PBEsol run on SrScF5 (P-1) finished: calculated band gap Eg = 5.39 eV
PBEsol+D3 run on Sr3CaCl8 (Pm-3m) finished: calculated band gap Eg = 4.90 eV